Compound & Symmetry & Theory & Theoretical band gap [eV] \\
\hline
CH3NH3InGe2Cl6 & P1 & HSE06 hybrid DFT & 3.25 \\
Rb2GdScO4 & Pnnm & r2SCAN+rVV10 & 3.79 \\